Simulation summary

(010) In2AgTe3I surface (Cm), 6.7 Å thick
functional: AM05
remark: doubtful: it includes the strain energy of another functional's geometry
surface energy γ: 0.34 J/m²

Ti2Ag5 (I4/mmm), (110) surface, 10.2 Å film
functional: EAM (force field)
surface energy γ: 1.10 J/m²

BaAgZn2 (R3m), (11-20) surface, 4.5 Å film
functional: r²SCAN+SOC
surface energy γ: 0.69 J/m²

(001) IrSrSi surface (P213), 6.4 Å thick
functional: r²SCAN+D3(BJ)
surface energy γ: 1.40 J/m²

(100) Au6Pd2Ta surface (C2/m), 11.7 Å thick
functional: MS-B86bl
remark: doubtful: it includes the strain energy of another functional's geometry
surface energy γ: 1.01 J/m²

BaPdGe3 (I4mm), (100) surface, 4.5 Å film
functional: HSE
remark: doubtful: it includes the strain energy of another functional's geometry
surface energy γ: 0.74 J/m²

(100) ordered Sb2Se0.5Te2.5 surface (Imm2), 8.7 Å thick
functional: WC
remark: doubtful: it includes the strain energy of another functional's geometry
surface energy γ: 0.33 J/m²

TaNb3C2N2 (P-6m2), (11-20) surface, 6.0 Å film
functional: r²SCAN
surface energy γ: 3.04 J/m²

(100) ZrSbSe surface (Immm), 3.8 Å thick
functional: DFT-LDA
remark: doubtful: it includes the strain energy of another functional's geometry
surface energy γ: 1.05 J/m²

(10-10) IrSc6Sb2 surface (P-62m), 13.2 Å thick
functional: HSE12
remark: doubtful: it includes the strain energy of another functional's geometry
surface energy γ: 0.94 J/m²

Cd2HgSe2Te (Imm2), (100) surface, 11.0 Å film
functional: HSE12+SOC
remark: doubtful: it includes the strain energy of another functional's geometry
surface energy γ: 0.23 J/m²

(110) PdPt4Fe surface (P4/mmm), 7.7 Å thick
functional: MACE-MPA-0 (machine-learned potential)
surface energy γ: 2.03 J/m²

(100) PtTi2ScN surface (I4/mcm), 5.7 Å thick
functional: GGA-PBEsol
surface energy γ: 2.11 J/m²

CdInSbS (R3m), (11-20) surface, 6.6 Å film
functional: HSE
remark: doubtful: it includes the strain energy of another functional's geometry
surface energy γ: 0.34 J/m²

(101) AgY4 surface (I4/mmm), 3.5 Å thick
functional: r²SCAN
surface energy γ: 1.11 J/m²

(110) tetragonal germanium phosphide surface, 10.0 Å thick
functional: HSE
remark: doubtful: it includes the strain energy of another functional's geometry
surface energy γ: 0.55 J/m²

Nb2PdSi2 (P4/mbm), (100) surface, 12.8 Å film
functional: GGA-PBEsol
surface energy γ: 2.62 J/m²

(100) InNi2Np2 surface (P4/mbm), 7.0 Å thick
functional: GGA-PBEsol
remark: not the ground state
surface energy γ: 1.61 J/m²

AgBGeO4 (I-4), (100) surface, 12.1 Å film
functional: optB86b-vdW
remark: doubtful: it includes the strain energy of another functional's geometry
surface energy γ: 1.40 J/m²

(11-20) ordered In0.5Al0.5P0.5Sb0.5 surface (P3m1), 4.2 Å thick
functional: PET-OMAD-S (machine-learned potential)
surface energy γ: 0.47 J/m²

(110) ZnPd2Sc3 surface (P4/mmm), 4.7 Å thick
functional: r²SCAN+SOC
remark: doubtful: it includes the strain energy of another functional's geometry
surface energy γ: 1.33 J/m²

CrIr (P-6m2), (11-20) surface, 9.3 Å film
functional: r²SCAN+rVV10
remark: doubtful: the cells may be in different spin or electronic states, so their differences needn't come from the stated change
surface energy γ: 3.58 J/m²

(100) Ga3P2As surface (C2/m), 11.8 Å thick
functional: DFT-LDA
remark: doubtful: it includes the strain energy of another functional's geometry
surface energy γ: 0.88 J/m²

(101) Zn4PdHf surface (P4/mmm), 11.5 Å thick
functional: HSE
remark: doubtful: it includes the strain energy of another functional's geometry
surface energy γ: 1.49 J/m²